gas-phase reaction Sn(NEt2)4 → Sn(NEt2)3 + NEt2 by ωB97M-V//PBE0-D3(BJ) (remark: not checked against measurements) -> ΔH_diss(298 K) of the bond 248.2 kJ/mol, ΔGr at 298 K and 1 bar 178 kJ/mol, ΔGr at 500 K and 1 bar 132 kJ/mol, ΔGr at 700 K and 1 bar 87 kJ/mol